Calculated properties

Calculations on BiIn (space group P4/nmm, no. 129) with r²SCAN (remark: doubtful: it relaxed to a cell whose proportions differ from the given one's by over 8%) yield a density of states within about 0.4 eV of the Fermi level of 0.313 states/eV per atom.

With r²SCAN, we obtain for Br on the F site (Br_F) (2-fold site) in F5Rb2Ti (space group P4/mmm, no. 123) (site fraction 1/20) (remark: doubtful: the cells may differ in a second way, such as a distortion that only some of them made, so their differences needn't come from the stated change) a substitution energy of 3.08 eV.